Calculated properties

[r²SCAN+rVV10] C₁₈H₁₀Cl₂ in P1̄, triclinic, P = 2 GPa: hole mass (harmonic mean over directions) = 2.246 m_e
[r2SCAN] Ag₃AsS₄ in Pmn2₁, orthorhombic, -1% equibiaxial strain in (100): hole mass (harmonic mean over directions) = 0.447 m_e, energy relative to the unstrained cell = 1.083 meV/atom, mean in-plane stress, positive in tension = -0.735 GPa